hexagonal ZrRuSi [P-62m], ε_biax = +3% in the (11-20) plane by revTPSS => density of states within about 0.2 eV of the Fermi energy 0.454 states/eV per atom, total energy per atom referenced to zero strain 30.42 meV atom⁻¹, half-trace of the in-plane stress tensor (compression negative) 9.896 GPa
cubic CoCuNiSn [F-43m] by DFT-PBE => density of states within about 0.2 eV of the Fermi energy 0.871 states/eV per atom, ⟨vF⟩ 3.476 10⁵ m/s, spin polarization near the Fermi level -27.90 %, maximum spin magnetic moment on a single atom 0.506 μB
W2MoSi6 [C2/m] by SCAN => density of states within about 0.2 eV of the Fermi energy 0.069 states/eV per atom
rhombohedral ordered Sn0.5Ge0.5 [R3m], ε_biax = +1.5% in the (0001) plane by DFT-PBEsol => density of states within about 0.2 eV of the Fermi energy 0.129 states/eV per atom, total energy per atom referenced to zero strain 3.678 meV atom⁻¹, half-trace of the in-plane stress tensor (compression negative) 1.388 GPa
tetragonal Cu3Ag3Sn2 [P4mm] by DFT (LDA) => density of states within about 0.2 eV of the Fermi energy 0.296 states/eV per atom
cubic silver difluoride [Fm-3m] by DFT (LDA) => density of states within about 0.2 eV of the Fermi energy 2.012 states/eV per atom, ⟨vF⟩ 1.067 10⁵ m/s
hexagonal ZrNiAl [P-62m], ε_biax = +2% in the (11-20) plane by DFT-PBE => density of states within about 0.2 eV of the Fermi energy 0.571 states/eV per atom, half-trace of the in-plane stress tensor (compression negative) 3.981 GPa
ordered NbMoS2.5Se1.5, two-dimensional structure by DFT-PBE => density of states within about 0.2 eV of the Fermi energy 0.568 states/eV per atom
SnSi3CGe3 [Pmm2], -3.6% biaxial strain in the (001) plane by rSCAN => density of states within about 0.2 eV of the Fermi energy 0.124 states/eV per atom
Mo2CoNi [Pmmm], on the lattice of Fe2CoNi by DFT-PBEsol => density of states within about 0.2 eV of the Fermi energy 0.616 states/eV per atom
rhombohedral ordered Hf0.6Zr0.4C [R-3m], +1.8% [0001]/[1-100] shear strain by DFT-r2SCAN => density of states within about 0.2 eV of the Fermi energy 0.124 states/eV per atom
monoclinic RuMo7 [P2/m] by DFT-r2SCAN => density of states within about 0.2 eV of the Fermi energy 0.836 states/eV per atom